r²SCAN+rVV10 on rev-vdW-DF2 geometries predicts that an ordered monolayer of the amine C12H27N (R-NH2 → RNH2*, R = dodecyl) on bare Rh(111) (4.02 molecules per nm², 1 per cell) (remark: this kind of calculation missed its lab check; such changes were mostly too negative) has a change in work function on coating of -2.89 eV.